Calculated properties

Compound & Symmetry & Case & Method & Remark & Result \\
\hline
reaction Rh(C2H4)2Cp(g) + 20 O3(g) → Rh(s) + 9 CO2(g) + 9/2 H2(g) + 20 O2(g) + 2 H2O(g) & - & - & optB88-vdW//rev-vdW-DF2 & this method missed its lab check, putting depositions too far uphill & electronic reaction energy -68.49 eV; reaction free energy with each gas at 1 bar (200 °C) -78.33 eV; reaction free energy with each gas at 1 bar (300 °C) -80.30 eV; reaction free energy with each gas at 1 bar (400 °C) -82.23 eV \\
amorphous indium gallium zinc oxide with an atomic ratio of In:Ga:Zn = 4:1:1 & - & O atom (bonded to 4 In; 3.31 Å from the defect) at interstitial H (charge -1; as H on metal; nearest metals In at 1.9 Å, Zn at 2.0 Å, In at 2.0 Å, Ga at 3.2 Å and In at 3.5 Å) & DFT-r2SCAN & not checked against measurements; a learned potential made the glass; usually not the lowest form at this charge; without the cell's charged background, about 0.2 eV higher per unit of positive charge; with the core hole its sign may differ & initial-state O 1s binding-energy shift (relative to its element's mean in the defect-free film) -0.21 eV; initial-state O 1s binding-energy shift (relative to the same atom without the defect) 0.05 eV \\
electron-induced heterolytic cleavage GeHF → GeF⁺ + H⁻ in the gas phase & - & - & r2SCAN-D4//ωB97X-D3(BJ) & not checked against measurements & thermochemical threshold energy at 0 K 9.71 eV \\
CH$_{3}$CHO adsorbed on the Ru(10-15) surface & - & - & detailed balance with unit sticking on RPBE//rev-vdW-DF2 & the same calculation in rev-vdW-DF2 missed its lab check on binding energies & log10 of the desorption rate constant in s⁻¹ (200 °C) 8.7; log10 of the desorption rate constant in s⁻¹ (300 °C) 10.3; log10 of the desorption rate constant in s⁻¹ (400 °C) 11.3 \\
MgIn$_{3}$ & Pm-3m & - & PBEsol + Boltzmann transport with electron-phonon scattering & the same calculation in r2SCAN missed its lab check & phonon-limited resistivity at 295 K 7.41 μΩ cm; electron mean free path at 295 K, as ρλ over the phonon-limited resistivity 12.6 nm \\
the aqueous equilibrium [Cu(H2O)4]⁺ + C5H5N ⇌ [Cu(C5H5N)(H2O)2]⁺ + 2 H2O & - & ligand, in any protonation state: pyridine & PBE0-D3(BJ)/SMD//B3LYP-D4 with 12 explicit outer waters & the same calculation in ωB97M-V/SMD missed its lab check; the method's mean absolute error on like measurements is 2.2 log units & log10 of the binding constant at 25 °C 5.8 \\
one gallium atom on an unsupported 1H-phase WSe$_{2}$ monolayer with one selenium vacancy on the upper side & - & - & rev-vdW-DF2 on r2SCAN+rVV10 geometries & not checked against measurements; assumes that the spin changes freely & barrier to pass through the sheet from where it lands (from above) 3.92 eV; barrier to pass through the sheet from where it lands (from below) 3.46 eV \\
clean Cu(111) & - & reaction Hf(NMe2)4 → C8H23HfN4* + H* (by C-H scission; Hf(NMe2)4 = tetrakis(dimethylamido)hafnium) at a full inhibitor layer of trichloro(propyl)silane (bound by Si(nPr)Cl3 → SiC3H7Cl2* + Cl*; 2.0 per nm²), 1.48 nm² cell & r2SCAN+rVV10 & an unconfirmed saddle; the inhibitors move aside, over an unknown barrier & Bader charge of the reacting C atom at the transition state 0.54 e; Bader charge of the reacting H atom at the transition state -0.18 e \\
bare α-Al$_{2}$O$_{3}$(0001) slab & - & ordered monolayer of the amine C8H19N (R-NH2 → RNH2*, R = octyl), 5.11 molecules per nm², 1 per cell & BEEF-vdW on rev-vdW-DF2 geometries & this kind of calculation missed its lab check; such changes were mostly too negative & change in work function on coating (the step in the vacuum level, with no band bending) -3.76 eV \\
AsH3 adsorbed on W(110), with half a layer of O in threefold hollows (2×1) & - & coverage 0.88 per nm², intact & vdW-DF2 & not checked against measurements; at best metastable, as a reacted form is lower in r2SCAN+rVV10 & adsorption energy (negative if bound) -0.41 eV \\
clean Ir(111) & - & Co atom (in C5H5Co; bonded to 5 C, and to 3 Ir of the surface) of reacted CoCp(CO)2 (split into C5H5Co (on Ir) and 2 × CO (on Ir)), coverage 0.98 per nm² & RPBE ΔSCF on r2SCAN+rVV10 geometries & its lab check passed, but had no case like this; its calibration, in a metal, may not carry over; other products may be lower; less sure for a transition metal in a compound & core-level Co 2p3/2 binding energy (from the Fermi level, calibrated to one measured line) 778.44 eV \\
ZrNi$_{2}$Si$_{2}$ & I4/mmm & (001) top surface, current along [100], single crystal with fully diffuse surfaces & r2SCAN + a Boltzmann size-effect model & not checked against measurements; its bulk resistivity comes from a calculation that missed its lab check & square-wire resistivity at 295 K (5 nm wide) 44.5 μΩ cm; square-wire resistivity at 295 K (10 nm wide) 29.6 μΩ cm; square-wire resistivity at 295 K (20 nm wide) 22.3 μΩ cm \\
wurtzite AlN & P63mc & As on Al's site, charge -2, As relaxed off the site, no free-carrier scattering, 1e20 defects/cm³ & HSE06 (partly with r2SCAN force constants) + T-matrix and Boltzmann transport & the same calculation in r2SCAN missed its lab check on dopants that give free carriers; from a small supercell, whose images affect the defect strongly & mean phonon-defect scattering rate from the mass change alone (2 THz) 0.44 ns⁻¹; mean phonon-defect scattering rate from the mass change alone (3 THz) 3.0 ns⁻¹; mean phonon-defect scattering rate from the mass change alone (4 THz) 15 ns⁻¹; mean phonon-defect scattering rate from the mass change alone (6 THz) 170 ns⁻¹; mean phonon-defect scattering rate from the mass change alone (8 THz) 60 ns⁻¹; mean phonon-defect scattering rate from the mass change alone (12 THz) 56 ns⁻¹ \\
gas-phase conversion of the N,N'-dimethylacetamidinate complex Ir(Me-amd)(CO)$_{2}$ to IrH(Me-amd)Cl(CO)$_{2}$ by oxidative addition of HCl & - & Me-amd: N,N'-dimethylacetamidinate & ωB97X-D3(BJ) & - & activation entropy at 298 K and 1 bar (from separated reactants, singlet path) -158.8 J/(mol K); zero-point contribution to the activation enthalpy (from separated reactants, singlet path) 3.5 kJ/mol \\
aqueous SiF$_{3}$-OSiH$_{3}$ + H$_{3}$PO$_{4}$ reaction (Si–O cleavage, SiO$_{2}$ cluster model) & - & 3 further explicit waters, etchant at 1 mol/L, an alternative to the lowest path found, associative path & LC-ωPBE-D3(BJ)/SMD//B3LYP-D4 & this method missed its lab check; rough, as a constrained structure stands in for a saddle & Gibbs energy barrier at 25 °C (largest rise from the reactants or any minimum reached first) 50.6 kJ/mol \\
adsorbate-free rutile-type TiO$_{2}$(110) & - & etch step CH3Cl(g) → CH3 (on 1 O) + Cl (on 1 Ti) (CH3Cl breaking its C-Cl bond), 1.15 nm² cell & rev-vdW-DF2//r2SCAN+rVV10 & not checked against measurements; sensitive to the slab's thickness & activation barrier (from the adsorbed state) 1.67 eV; transition-state energy (relative to the separated reactants) 1.07 eV; reverse barrier 2.28 eV; overall barrier (largest rise from any state to a later one) 1.67 eV \\
decomposition of chemisorbed or physisorbed AlH(CH$_{3}$)Cl to surface-bound Al(CH$_{3}$)Cl and H on Al/Ir-terminated IrAl(110) & - & - & rev-vdW-DF2 & this method puts whole depositions too far uphill; a bond is so stretched that an adsorbate may be little more than its pieces & reaction energy (each species adsorbed separately) 0.05 eV \\
low-density a-InGaZnO$_{4}$ (ρ = 5.24 g/cm³) & - & O atom (bonded to 1 In and 2 Ga; 3.21 Å from the defect) at interstitial H (charge -1; as H on metal; nearest metals Zn at 1.7 Å, Zn at 1.8 Å, Zn at 2.9 Å, In at 3.0 Å and Ga at 3.6 Å) & LAK on r2SCAN geometries & such values missed their lab check; a learned potential made the glass; usually not the lowest form at this charge; includes a lasting rearrangement of the glass & quadrupole coupling C_Q of ¹⁷O 5.81 MHz \\
H-covered 4H-SiC(0001) surface with steps one bilayer high & - & reaction H* + H* → H2(g) (recombinative desorption) at two neighbouring atoms of a step's edge (C-H and C-H), 2.62 nm² cell & ωB97M-V//r2SCAN+rVV10 & r2SCAN+rVV10 missed its lab check on barriers; a higher saddle may lie on the way; a spin crossing wasn't calculated; its electronic state is in doubt; the saddle covers only part of the step & reverse barrier (from the adsorbed products) 0.53 eV \\
cyclo[C(CH3)(SiH3)CHCHCHCH] adsorbed on Sc/Si-terminated ScSi(010) (axes c < a < b) & - & - & optB88-vdW//rev-vdW-DF2 & the same calculation in rev-vdW-DF2 missed its lab check; the program warned about an electronic state & adsorption energy (negative if bound) -2.18 eV; formation energy (against CH4(g), SiH4(g) and H2(g)) 4.40 eV \\
excess Ca atom dissolved in fluorosilicate glass (SiOF) at 7% F & - & charge +1, Fermi level at mid-gap, mean over cells' lowest sites & HSE06 on r2SCAN geometries & not checked against measurements; the glass is a bond-switching model; charge or spin leaves the guest in some cells & solution energy (against a free Ca atom) -2.47 eV \\
amorphous indium gallium zinc oxide with an atomic ratio of In:Ga:Zn = 1:3:6 & - & O atom (bonded to 1 In, 1 Ga and 2 Zn; 3.74 Å from the defect) at an O vacancy holding one H (charge +1; as H on metal; the missing O was bonded to 1 In, 2 Ga and 1 Zn; nearest metals Ga at 1.8 Å, Zn at 1.9 Å, In at 2.6 Å, Ga at 2.9 Å and Ga at 3.3 Å) & DFT-r2SCAN & not checked against measurements; a learned potential made the glass; includes a lasting rearrangement of the glass; without the cell's charged background, about 0.2 eV higher per unit of positive charge; with the core hole its sign may differ & initial-state O 1s binding-energy shift (relative to its element's mean in the defect-free film) 0.48 eV; initial-state O 1s binding-energy shift (relative to the same atom without the defect) 0.02 eV \\
wurtzite-type AlN with magnesium substituted on 16.7% and silicon on 16.7% of the cation sites & - & (0001) film at +1% biaxial strain, one quasi-random Al32Mg8Si8N48 cell & r2SCAN+rVV10 & this method missed its lab check & electromechanical coupling kt² 9.0 % \\
the gas-phase reaction Hf(CH3)2Cp2 + cyclo[OSiH2OSiH2OSiH2OSiH2] → Hf(OSiH2OSiH2OSiH2OSiH2CH3)(CH3)Cp2 & - & second reactant: a molecular model of a siloxane ring of four Si; surface modeled: silica & PW6B95-D3(BJ)//ωB97X-D3(BJ) & not checked against measurements & activation enthalpy at 298 K (from separated reactants, singlet path) 46.2 kJ/mol \\